First-principles data

When the tetragonal Y2VO8P(110) surface (space group I-4m2) (terminated by 2 O, with YV beneath, from the bulk band edges) is calculated with r2SCAN, the electron affinity is 4.7 eV.
When the triclinic InCo4BaO7(010) surface (space group P1) (Co-terminated, with O and Co2O3 beneath, from the bulk band edges) is calculated with r2SCAN+U, the ionization potential is 5.2 eV.